DFT results

cubic CdO2 (Pa-3) by r2SCAN+rVV10, averaged at 300 K => avg. mh* 1.21 mₑ
tetragonal CuInSi2As4 (I-4, no. 82) by r2SCAN+rVV10 => lowest zone-centre optical mode frequency 69 1/cm, maximum phonon frequency ω_max at Γ (with NAC) 407 1/cm
monoclinic NaBP2O7 (P2/c, no. 13) by HSE06 => computed Eg 7.85 eV
tetragonal MgPd4Al2Si (P4/mmm, no. 123) by r2SCAN => net magnetization 0.00 Bohr magnetons per atom